Q: What does PBE+D3(BJ) give for CaMgCd2Cl8 [P2/m]?
A: The d_min(Cd–first shell) is 2.642 Å and the maximum distance from Cd to its first-shell neighbors is 2.677 Å.

Task: estimate the DFT-PBEsol result for Mg3Cd4SeTe6 [Cm].
Answer: d_min(Cd–first shell) 2.645 Å and maximum distance from Cd to its first-shell neighbors 2.805 Å

Task: estimate the DFT-PBEsol result for ordered Cd0.5Zn0.5S0.2Te0.8 [Cm].
Answer: d_min(Cd–first shell) 2.511 Å and maximum distance from Cd to its first-shell neighbors 2.792 Å

Q: What does DFT-PBEsol give for Pb5CdTe6 [C2/m]?
A: The d_min(Cd–first shell) is 3.052 Å and the maximum distance from Cd to its first-shell neighbors is 3.078 Å.

Task: estimate the DFT-PBEsol result for Zn3CdSn2O8 [Pm].
Answer: d_min(Cd–first shell) 2.087 Å and maximum distance from Cd to its first-shell neighbors 2.302 Å

Q: What does DFT-PBEsol give for H2CdGeO4 [Pm] ((001) plane strained biaxially by +0.5%) (remark: doubtful)?
A: The d_min(Cd–first shell) is 2.213 Å.

Q: What does PBE+D3(BJ) give for Cd2ZnCl6 [C2/m]?
A: The d_min(Cd–first shell) is 2.630 Å and the maximum distance from Cd to its first-shell neighbors is 2.664 Å.

Q: What does DFT-PBEsol give for a 2D sheet of CdPSe3 (under an in-plane biaxial strain of +2%) (remark: doubtful)?
A: The d_min(Cd–first shell) is 2.826 Å and the maximum distance from Cd to its first-shell neighbors is 2.853 Å.

Task: estimate the rev-vdW-DF2 result for CdSn2GeO4 [Cm].
Answer: d_min(Cd–first shell) 2.228 Å and maximum distance from Cd to its first-shell neighbors 2.553 Å